Simulation summary

compound & symmetry & functional & remark & E_f [eV per atom] & experiment \\
\hline
trigonal HfNb2Ru3N6 & P312 & HSE06 & - & -0.42 & - \\
rhombohedral MgY2HfO6 & R-3 & LAK & doubtful: it includes the strain energy of another functional's geometry & -3.66 & - \\
tetragonal CaAgSi3 & I4mm & N12 & - & -0.18 & - \\
Cu3Si & Pmm2 & HSE06 & - & 0.00 & Cu3Si (phase not stated): formation enthalpy -13.6 kJ/mol \\
monoclinic CdHg2MgS4 & Cm & PBEsol & - & -0.61 & - \\
orthorhombic Pt2IrZn & Cmmm & PBEsol & - & -0.24 & - \\
cubic Ti2WRu & Fm-3m & LDA & - & -0.30 & - \\
cubic hafnia (HfO2) & Pa-3 & LDA & doubtful: it includes the strain energy of another functional's geometry & -3.83 & HfO2 (phase not stated): formation enthalpy -271.5 kcal/mol (298 K) \\
orthorhombic Ru2CuAg & Pmmm & LDA & - & 0.55 & - \\
trigonal Li2BaCaAs2 & P-3m1 & LDA & - & -1.09 & - \\
SrAgTeCl & P4/nmm & MS2 & doubtful: it includes the strain energy of another functional's geometry & -1.46 & - \\
trigonal Na2ThAs2 & P-3m1 & PBEsol+SOC & - & -0.81 & - \\
trigonal Cd2SnS2Te & P3m1 & PET-MAD-S 1.6 (machine-learned potential) & - & -0.51 & - \\
orthorhombic ordered In0.2Al0.8N & Imm2 & LAK & doubtful: it includes the strain energy of another functional's geometry & -1.26 & - \\
rhombohedral LaRhH6 & R-3m & PBEsol & - & -0.52 & - \\
cubic MgTiPtZn & F-43m & WC & - & -0.58 & - \\
tetragonal ZrTiAu & I4mm & PBEsol & - & -0.40 & - \\
Rh2CuIn3 & Cmmm & r2SCAN+rVV10 & - & -0.33 & - \\
tetragonal YInAl2N4 & I-4 & PET-OMAD-S+D3(BJ) (machine-learned potential) & - & -1.14 & - \\
tetragonal Zr5Co4Cu & P4/mmm & PET-OMat-S (machine-learned potential) & - & -0.27 & - \\
trigonal LaGd2Pb9 & P-3m1 & HSE06 & - & -0.42 & - \\
RbAlSe2 & R-3m & AM05 & doubtful: it includes the strain energy of another functional's geometry & -0.96 & - \\
rhombohedral ordered Cs0.5K0.5Br & R-3m & HSE06 & - & -1.94 & - \\
cubic Cs2KMoI6 & Fm-3m & MACE-MPA-0 (machine-learned potential) & - & -1.13 & - \\